Ba4As2Te in I-42d, carriers: electrons
functional: PBEsol, with the gap widened to HSE06's
electronic permittivity with the gap widened to HSE06's: 8.1
static permittivity with the gap widened to HSE06's: 24.2